First-principles data

Compound & Symmetry & System & Method & Remark & Result \\
\hline
aluminum nitride & - & Zn-Zr pair (Zn_Al–Zr_Al), charge -1, spin 1/2, about Cs symmetry, nucleus: N with 3 Al at 1.86 to 1.87 Å and 1 Zr at 2.26 Å, 2.26 Å from the atom with the most spin & DFT-HSE06 & - & net p-electron spin within the atom's projector augmented-wave sphere 0.004 electrons \\
a-GaZnO (Ga:Zn = 5:1) & - & H that isn't a hydroxyl's at an O vacancy holding two H (charge +1; with a neutral H atom or a hole on O) & HSE06 on r2SCAN geometries & not checked against measurements; a learned potential made the glass; such forms are almost never the stable ones; some sites aren't minima in HSE06 & average isotropic ¹H HFCC for 6 sites 596 MHz; minimum isotropic ¹H hyperfine coupling constant over 6 sites 5.0 MHz; isotropic ¹H HFCC (max. of 6 sites) 1293 MHz; 1σ dispersion in the isotropic part of the ¹H hyperfine tensor over 6 sites 535 MHz \\
Co_3 cluster on Ge(100)-(2×1) with H on both dimer atoms, one apiece & - & minimum-energy geometry found, adsorbate–surface reaction allowed & DFT-PBEsol & the same calculation in r2SCAN+rVV10 missed its lab check; an atom lies within the surface; it reacts with the surface, and a lower structure may well be missing & formation energy per metal atom (reference: bulk metal) 1.50 eV; Eb = (E_slab + n E_atom − E_cluster/slab)/n 4.32 eV \\
clean Si(001)-2×1, strained by +1.5% in its plane & - & neutral As atom on Si's site, periodic cell with a 2.44 nm² cross section & r2SCAN+rVV10 & a carrier lies partly on the slab's underside; the reference's carrier lies at the surface, so it depends on that one's depth & Hirshfeld charge of the As atom (in the top atomic layer) -0.05 e; Hirshfeld charge of the As atom (in the second atomic layer) 0.01 e; Hirshfeld charge of the As atom (in the third atomic layer (between the dimer rows)) 0.03 e; Hirshfeld charge of the As atom (in the third atomic layer (under a dimer row)) 0.03 e; Hirshfeld charge of the As atom (in the fourth atomic layer (between the dimer rows)) 0.03 e; Hirshfeld charge of the As atom (in the fourth atomic layer (under a dimer row)) 0.00 e \\
Si & Fd-3m & interstitial Ar at the Frank partial of interstitial type, Burgers vector 1/3⟨111⟩, line along ⟨110⟩, fault plane (111), core structure: 5/7 ring, with every atom fourfold, one defect per 15.4 Å of line & DFT-r2SCAN & - & nearest-neighbor distance of Ar at the dislocation core, charge state 0 2.84 Å; Löwdin atomic charge of Ar at the dislocation core (defect charge state 0) 0.16 e; separation between the most favourable binding site and the centre of the dislocation core in charge state 0 2.7 Å; excess Voronoi cell volume in the defect-free core at its preferred segregation site (charge state 0) 6.4 % \\
chlorinated α-Al2O3(0001), with 5.1 terminal Cl and 5.1 bridging OH per nm² & - & surface O atom (bonded to 3 Al, and to Si of the adsorbate; 2.8 Å below the adsorbate-free surface's top heavy atom; one of 2 alike) beside the adsorbed product of the step O-H* + SiH2(NEt2)2 → O-SiH2(NEt2)* + HNEt2, coverage 0.73 per nm² & r2SCAN on r2SCAN+rVV10 geometries & the product may have lower forms & Bader atomic charge q(O) in the electronic ground state -1.68 e; Q_Bader of O (final state, incl. core-hole charge) -0.98 e; CLS_max − CLS_min for O 1s over like atoms (initial state) 0.09 eV \\
Al(C2H5)3 adsorbed on Al-terminated θ-CuAl2(001) precovered with 1.1 iPr-amd per nm² & - & 1.83 nm² cell, iPr-amd: N,N'-diisopropylacetamidinate & rev-vdW-DF2 & this method missed its lab check on clean surfaces; the surface itself rearranges; the layer rearranges into a higher form than its reference, and a lower one may exist; the clean surface's cell may differ in width & weakening of adsorption relative to the clean surface (positive if weaker) 0.06 eV \\
Si–Si bond scission in SiF₃-SiF₃ (Si cluster model) by aqueous HF₂⁻ & - & 3 added explicit waters, c(etchant) = 1 mol/L, along the associative path & ωB97M-V/SMD//B3LYP-D4 & this method missed its lab check & Gibbs energy ΔG of the post-reactive complex relative to the reactants at infinite separation (25 °C) -201.0 kJ mol⁻¹ \\
clean (101̄0) face of ZnO in the wurtzite structure & - & etch step NF3(g) → F (on 1 Zn) + F (on 2 Zn) + NF (on 1 O), with the surface's Zn-O formed, and Zn-O parted (NF3 breaking its N-F bond), periodic slab with a lateral area of 1.34 nm² & r2SCAN+rVV10 & - & change in zero-point energy from the adsorbed reactant to the transition state -0.05 eV; ZPE correction to the transition-state energy relative to the separated reactants -0.01 eV; ΔZPE_ads (before reaction) 0.03 eV; change in zero-point energy from the separated reactants to the product -0.02 eV \\
Ge-Ge bond-breaking attack of OH⁻(aq) on the GeH₂(GeH₃)-GeH₃ cluster model of germanium & - & direct reaction in 1 M etchant without forming an adduct, 6 extra explicit solvent waters & ωB97M-V/C-PCM//B3LYP-D4 & this method missed its lab check; ωB97M-V's barriers for Ge and SiGe are far above those from measured etch rates & free energy of activation ΔG_act (25 °C, max. rise from reactants or any prior minimum) 109.5 kJ mol⁻¹; base-10 logarithm of the per-bond Eyring rate in s⁻¹ at 25 °C and an etchant concentration of 1 mol L⁻¹ -6.4 \\
a-InGaZnO₄ functionalized with OH at 6.9 groups/nm² & - & N atom (bonded to 2 C and Ga) of intact adsorbed Ga(NMe2)3, areal coverage of 0.86 per square nanometer & HSE06 ΔSCF on r2SCAN+rVV10 geometries & its lab check passed, but had no case like this; one small patch, and a learned potential made the glass; the surface is metastable, as it has a lower form; a bond of the surface opens & EB(N 1s) (adsorbate-free surface E_vac = 0, calibrated to one experimental line) 402.80 eV \\
H2O adsorbed on Ru(0001) precovered with 1.9 (MeCp) per nm² & - & 1.59 nm² cell & RPBE//rev-vdW-DF2 & the same calculation in rev-vdW-DF2 missed its lab check on clean surfaces & chemisorption or physisorption energy (negative if bound) -0.05 eV \\
Ga₂O₃ (amorphous) & - & O atom (bonded to 3 Ga at 1.78 to 2.01 Å), non-defective cell, melt-quench realization 5 & HSE06 on r2SCAN geometries & such values missed their lab check; a learned potential made the glass & nuclear quadrupole coupling constant C_Q of ¹⁷O -4.98 MHz \\
magnesium oxide & - & Ga-vacancy pair (Ga_Mg–v_O), charge 0, spin 1/2, about C4v symmetry, nucleus: Mg with 6 O at 2.03 to 2.12 Å, 4.25 Å from the atom with the most spin, mean of 4 alike & DD-PBE0 on HSE06 geometries & the isotropic part lacks core polarization & ²⁵Mg Fermi contact term a_iso -2.58 MHz; b(²⁵Mg) = (A∥ − a)/2 -0.20 MHz \\
α-cristobalite SiO₂(101) with 4.9 Q³ silanols/nm² & - & C atom (bonded to 3 H and C; one of 4 alike) of intact adsorbed Hf(OEt)4, areal coverage of 0.61 per square nanometer & HSE06 ΔSCF on r2SCAN+rVV10 geometries & not checked against measurements; at best metastable, as a reacted form is lower & core-level C 1s binding-energy shift (relative to C bonded to 3 H and C in gaseous Hf(OEt)4) -0.27 eV \\
amorphous In-Ga-Zn-O (In:Ga:Zn = 2:3:1) & - & Ga atom (bonded to 4 O; 3.56 Å from the defect) at an O vacancy holding two H (charge +2; as one H on metal and a hydroxyl; the missing O was bonded to 1 In and 2 Ga; nearest metals Ga at 1.9 Å, In at 1.9 Å, Ga at 3.1 Å, Ga at 3.2 Å and Ga at 3.6 Å) & HSE06 on r2SCAN geometries & such values missed their lab check; a learned potential made the glass; includes a lasting rearrangement of the glass & NQCC C_Q for Ga-71 -18.3 MHz \\
Mg-doped polar orthorhombic (Pca2_1) ZrO₂ with Mg on 3.12% of cation sites, compensating vacancies on 1.56% and uncompensated vacancies on 3.12% of the O sites & - & σ = 0, Zr₃₁MgO₆₁ SQS (one configuration), homogeneous P reversal through P4_2/nmc & r2SCAN+rVV10 & not checked against measurements & ferroelectric switching barrier 42.5 meV per formula unit; energy difference between the reversed and initial states at fixed dopant positions 19.9 meV per formula unit; spontaneous polarization Ps (half the switched charge along c) 49.7 μC/cm² \\
amorphous La2Si2O7 & - & reaction Si-O + NH3 → Si-NH2 + H-O of one molecule with one Si-O bond, at one 1.71 Å bond picked as typical, with the attacked Si bonded to 4 O, and the leaving O to 2 Si and 1 La at angles of 88° and 127° to the bond, in the product & r2SCAN+rVV10 & a learned potential made the glass; other bonds change too & attacked-Si Bader charge 3.16 e; AIM charge on the departing oxygen atom -1.51 e; Bader effective charge of the N atom originating from the molecule -1.62 e; Bader charge of the transferred hydrogen 0.65 e \\
monoclinic zirconia & - & Se substituting for O (Se_O), 3-fold Zr-coordinated O site, mean distance 2.09 Å, total magnetic moment 0 μB for q = +2 and 1 μB for q = +1, metastable configuration for q = +2 & DFT-r2SCAN & it has rearranged away from the named sites; one charge is never the lowest (negative U) & offset ΔQ of the potential energy curve minima for charge states +2 and +1 5.06 amu^½ Å; largest atomic displacement between the +2 and +1 charge states 0.42 Å \\
p(2×2)-O/Ir(111) (0.25 ML, fcc hollow) & - & C atom (in C4H12N2Si; bonded to 3 H and N; one of 4 alike) of reacted SiH2(NMe2)2 (split into C4H12N2Si (on Ir and O), H (on O) and H (on Ir)), areal coverage of 0.98 per square nanometer & r2SCAN ΔSCF on r2SCAN+rVV10 geometries & not checked against measurements; other products may be lower; the hole is probably overscreened in this small cell & core-level C 1s binding-energy shift (relative to C bonded to 3 H and N in gaseous SiH2(NMe2)2, after adding the adsorbate-free surface's work function) 0.26 eV; final-state (screening) part of the C 1s shift (relative to C bonded to 3 H and N in gaseous SiH2(NMe2)2, after adding the adsorbate-free surface's work function) -1.37 eV \\
clean Cu(111) surface & - & C atom (bonded to 3 H and N; one of 6 alike) of intact adsorbed SiMe(NMe2)3, areal coverage of 1.14 per square nanometer & r2SCAN+rVV10 & - & shortest C–H bond 1.09 Å; maximum bond distance r_max(C–H) 1.10 Å; r(C-N) 1.48 Å; z − z(top heavy atom of the adsorbate-free surface) 2.9 Å \\
amorphous phase of Hf₂Si₂O₅N₂ & - & one Ar atom, at one cell's bottleneck, in a ring of 2 Hf, 4 Si, 2 N and 4 O atoms, centred 1.83 Å from the nearest atom of the undisturbed glass, closest contact Ar to O 2.43 Å & transition-state theory on r2SCAN+rVV10 & not checked against measurements; a learned potential made the glass; uncertain by an order of magnitude or more; a real film may be far more permeable & log10 P at 25 °C for that cell (dilute-gas permeability P in mol/(m·s·Pa)) -65.0; log10 P at 200 °C for that cell (dilute-gas permeability P in mol/(m·s·Pa)) -46.3; log10 P at 400 °C for that cell (dilute-gas permeability P in mol/(m·s·Pa)) -36.9; log10 P at 900 °C for that cell (dilute-gas permeability P in mol/(m·s·Pa)) -27.3 \\
wurtzite GaN & P63mc & Cd on Ga's site next to Mg on Ga's site, charge -1, spin 1/2, about Cs symmetry, nucleus: Ga with 4 N at 1.91 to 1.95 Å, 1.91 Å from the atom with the most spin, mean of 2 alike & DFT-HSE06 & the isotropic part lacks core polarization & Fermi contact term for ⁶⁹Ga -88.8 MHz; b(⁶⁹Ga) (axial hf term, A∥ = a + 2b) -1.16 MHz \\
clean RuAl(110) surface & - & surface Ru atom (bonded to H, 6 Al and 4 Ru, and to C of the adsorbate; 0.1 Å above the adsorbate-free surface's top heavy atom) beside intact adsorbed CoCp2, areal coverage of 1.00 per square nanometer & PBEsol ΔSCF on r2SCAN+rVV10 geometries & its lab check passed, but had no case like this; partly dissociated, with a bond stretched by over 18%; may be in another magnetic state; its calibration, in a metal, may not carry over; at best metastable, as a reacted form is lower & BE(Ru 3d5/2) relative to the Fermi edge with single-line experimental calibration 278.88 eV \\